Simulation summary

* single interstitial Au atom in a-Ta36Si14N50, relaxed from the largest voids, mean over sites: RPBE on r2SCAN geometries (remark: the same calculation in r2SCAN missed its lab check; a learned potential made the glass; the glass settled further at some sites; other atoms move most in some hops; single hops understate the barrier to diffusion) minimum single-hop barrier 1.22 eV, E_sol at the saddle point of the easiest hop, referenced to bulk Au 2.64 eV
* an extra Ru atom in amorphous Mo2C, relaxed from the largest voids, mean over sites: PBEsol on r2SCAN geometries (remark: the same calculation in r2SCAN missed its lab check; a learned potential made the glass; single hops understate the barrier to diffusion) minimum single-hop barrier 2.33 eV, E_sol at the saddle point of the easiest hop, referenced to bulk Ru 3.13 eV
* an extra Ge atom in amorphous Ta36Si14N50, relaxed from the largest voids, mean over sites: RPBE on r2SCAN geometries (remark: the same calculation in r2SCAN missed its lab check; a learned potential made the glass; the glass settled further at some sites; other atoms move most in some hops; single hops understate the barrier to diffusion) minimum single-hop barrier 1.19 eV, E_sol at the saddle point of the easiest hop, referenced to bulk Ge 2.53 eV
* single interstitial Al atom in a-Ru70Ta30, relaxed from the largest voids, mean over sites: r²SCAN (remark: this method missed its lab check; a learned potential made the glass; single hops understate the barrier to diffusion) minimum single-hop barrier 1.32 eV
* an extra Ru atom in amorphous W2C, relaxed from the largest voids, mean over sites: r²SCAN (remark: this method missed its lab check; a learned potential made the glass; the glass settled further at some sites; single hops understate the barrier to diffusion) minimum single-hop barrier 1.93 eV, E_sol at the saddle point of the easiest hop, referenced to bulk Ru 2.49 eV
* single interstitial Ru atom in a-W39Si23N38, relaxed from the largest voids, mean over sites: r²SCAN (remark: this method missed its lab check; a learned potential made the glass; the electronic state varies in some hops; the glass settled further at some sites; single hops understate the barrier to diffusion) minimum single-hop barrier 1.84 eV, E_sol at the saddle point of the easiest hop, referenced to bulk Ru 2.18 eV
* single interstitial Si atom in a-Ti37Al27C36, relaxed from the largest voids, mean over sites: PBEsol on r2SCAN geometries (remark: the same calculation in r2SCAN missed its lab check; a learned potential made the glass; single hops understate the barrier to diffusion) minimum single-hop barrier 1.30 eV, E_sol at the saddle point of the easiest hop, referenced to bulk Si 1.18 eV
* single interstitial Mo atom in a-Ru70Ta30, relaxed from the largest voids, mean over sites: RPBE on r2SCAN geometries (remark: the same calculation in r2SCAN missed its lab check; a learned potential made the glass; a lower path may be missing; single hops understate the barrier to diffusion) minimum single-hop barrier 1.83 eV
* an extra Ru atom in amorphous Cu50Zr50, relaxed from the largest voids, mean over sites: PBEsol on r2SCAN geometries (remark: the same calculation in r2SCAN missed its lab check; a learned potential made the glass; some hops end in hardly any well; single hops understate the barrier to diffusion) minimum single-hop barrier 0.53 eV
* single interstitial Ir atom in a-Ti47N33O20, relaxed from the largest voids, mean over sites: r²SCAN (remark: this method missed its lab check; a learned potential made the glass; other atoms move most in some hops; single hops understate the barrier to diffusion) minimum single-hop barrier 1.66 eV, E_sol at the saddle point of the easiest hop, referenced to bulk Ir 2.85 eV
* single interstitial Ag atom in a-Ti47N33O20, relaxed from the largest voids, mean over sites: r²SCAN (remark: this method missed its lab check; a learned potential made the glass; other atoms move most in some hops; some hops don't start from their lowest state; single hops understate the barrier to diffusion) minimum single-hop barrier 1.37 eV, E_sol at the saddle point of the easiest hop, referenced to bulk Ag 3.84 eV
* single interstitial Ru atom in a-Ni50Ta50, relaxed from the largest voids, mean over sites: RPBE on r2SCAN geometries (remark: the same calculation in r2SCAN missed its lab check; a learned potential made the glass; single hops understate the barrier to diffusion) minimum single-hop barrier 1.20 eV
* single interstitial Zn atom in a-W2N, relaxed from the largest voids, mean over sites: RPBE on r2SCAN geometries (remark: the same calculation in r2SCAN missed its lab check; a learned potential made the glass; single hops understate the barrier to diffusion) minimum single-hop barrier 1.34 eV, E_sol at the saddle point of the easiest hop, referenced to bulk Zn 1.94 eV
* single interstitial Rh atom in a-Cu50Ta50, relaxed from the largest voids, mean over sites: r²SCAN (remark: this method missed its lab check; a learned potential made the glass; single hops understate the barrier to diffusion) minimum single-hop barrier 1.24 eV
* an extra Ir atom in amorphous Ir45Ta55, relaxed from the largest voids, mean over sites: PBEsol on r2SCAN geometries (remark: the same calculation in r2SCAN missed its lab check; a learned potential made the glass; single hops understate the barrier to diffusion) minimum single-hop barrier 1.60 eV
* single interstitial W atom in a-W2C, relaxed from the largest voids, mean over sites: PBEsol on r2SCAN geometries (remark: the same calculation in r2SCAN missed its lab check; a learned potential made the glass; the glass settled further at some sites; a lower path may be missing; some hops don't start from their lowest state; single hops understate the barrier to diffusion) minimum single-hop barrier 1.97 eV, E_sol at the saddle point of the easiest hop, referenced to bulk W 2.91 eV
* single interstitial Si atom in a-MoN, relaxed from the largest voids, mean over sites: PBEsol on r2SCAN geometries (remark: the same calculation in r2SCAN missed its lab check; a learned potential made the glass; some hops end in hardly any well; single hops understate the barrier to diffusion) minimum single-hop barrier 1.48 eV, E_sol at the saddle point of the easiest hop, referenced to bulk Si 0.94 eV
* an extra Ag atom in amorphous Ru50Ta50, relaxed from the largest voids, mean over sites: PBEsol on r2SCAN geometries (remark: the same calculation in r2SCAN missed its lab check; a learned potential made the glass; some hops end in hardly any well; single hops understate the barrier to diffusion) minimum single-hop barrier 1.39 eV
* single interstitial Na atom in a-Ta50N32O18, relaxed from the largest voids, mean over sites: RPBE on r2SCAN geometries (remark: the same calculation in r2SCAN missed its lab check; a learned potential made the glass; the glass settled further at some sites; a lower path may be missing; single hops understate the barrier to diffusion) minimum single-hop barrier 2.71 eV, E_sol at the saddle point of the easiest hop, referenced to bulk Na 2.21 eV
* single interstitial Si atom in a-TiN, relaxed from the largest voids, mean over sites: PBEsol on r2SCAN geometries (remark: the same calculation in r2SCAN missed its lab check; a learned potential made the glass; the glass settled further at some sites; single hops understate the barrier to diffusion) minimum single-hop barrier 1.98 eV, E_sol at the saddle point of the easiest hop, referenced to bulk Si 2.04 eV
* single interstitial Mo atom in a-Ta50Si20N30, relaxed from the largest voids, mean over sites: r²SCAN (remark: this method missed its lab check; a learned potential made the glass; the glass settled further at some sites; a lower path may be missing; single hops understate the barrier to diffusion) minimum single-hop barrier 1.96 eV, E_sol at the saddle point of the easiest hop, referenced to bulk Mo 2.13 eV
* single interstitial Na atom in a-Ti37Al27C36, relaxed from the largest voids, mean over sites: RPBE on r2SCAN geometries (remark: the same calculation in r2SCAN missed its lab check; a learned potential made the glass; the glass settled further at some sites; other atoms move most in some hops; single hops understate the barrier to diffusion) minimum single-hop barrier 0.98 eV, E_sol at the saddle point of the easiest hop, referenced to bulk Na 2.92 eV
* single interstitial Mo atom in a-Ru80P20, relaxed from the largest voids, mean over sites: RPBE on r2SCAN geometries (remark: the same calculation in r2SCAN missed its lab check; a learned potential made the glass; single hops understate the barrier to diffusion) minimum single-hop barrier 1.37 eV
* single interstitial Si atom in a-TaC, relaxed from the largest voids, mean over sites: PBEsol on r2SCAN geometries (remark: the same calculation in r2SCAN missed its lab check; a learned potential made the glass; the glass settled further at some sites; single hops understate the barrier to diffusion) minimum single-hop barrier 1.50 eV, E_sol at the saddle point of the easiest hop, referenced to bulk Si 1.06 eV
* single interstitial Ir atom in a-Ni60Nb40, relaxed from the largest voids, mean over sites: r²SCAN (remark: this method missed its lab check; a learned potential made the glass; single hops understate the barrier to diffusion) minimum single-hop barrier 1.53 eV
* single interstitial Li atom in a-Ti37Al27C36, relaxed from the largest voids, mean over sites: RPBE on r2SCAN geometries (remark: the same calculation in r2SCAN missed its lab check; a learned potential made the glass; single hops understate the barrier to diffusion) minimum single-hop barrier 0.91 eV, E_sol at the saddle point of the easiest hop, referenced to bulk Li 1.09 eV
* single interstitial Ir atom in a-Ru37Ta37N26, relaxed from the largest voids, mean over sites: PBEsol on r2SCAN geometries (remark: the same calculation in r2SCAN missed its lab check; a learned potential made the glass; single hops understate the barrier to diffusion) minimum single-hop barrier 1.58 eV, E_sol at the saddle point of the easiest hop, referenced to bulk Ir 2.51 eV
* single interstitial W atom in a-Ta36Si14N50, relaxed from the largest voids, mean over sites: r²SCAN (remark: this method missed its lab check; a learned potential made the glass; the glass settled further at some sites; a lower path may be missing; single hops understate the barrier to diffusion) minimum single-hop barrier 2.04 eV, E_sol at the saddle point of the easiest hop, referenced to bulk W 3.37 eV
* an extra Ag atom in amorphous TaN, relaxed from the largest voids, mean over sites: r²SCAN (remark: this method missed its lab check; a learned potential made the glass; the glass settled further at some sites; single hops understate the barrier to diffusion) minimum single-hop barrier 2.92 eV, E_sol at the saddle point of the easiest hop, referenced to bulk Ag 4.57 eV
* single interstitial W atom in a-Ru37Ta37N26, relaxed from the largest voids, mean over sites: RPBE on r2SCAN geometries (remark: the same calculation in r2SCAN missed its lab check; a learned potential made the glass; single hops understate the barrier to diffusion) minimum single-hop barrier 1.57 eV, E_sol at the saddle point of the easiest hop, referenced to bulk W 2.82 eV
* single interstitial B atom in a-Ta36Si14N50, relaxed from the largest voids, mean over sites: RPBE on r2SCAN geometries (remark: the same calculation in r2SCAN missed its lab check; a learned potential made the glass; the glass settled further at some sites; single hops understate the barrier to diffusion) minimum single-hop barrier 1.36 eV, E_sol at the saddle point of the easiest hop, referenced to bulk B 1.40 eV
* an extra Rh atom in amorphous Hf41Si11N48, relaxed from the largest voids, mean over sites: r²SCAN (remark: this method missed its lab check; a learned potential made the glass; single hops understate the barrier to diffusion) minimum single-hop barrier 1.43 eV, E_sol at the saddle point of the easiest hop, referenced to bulk Rh 0.71 eV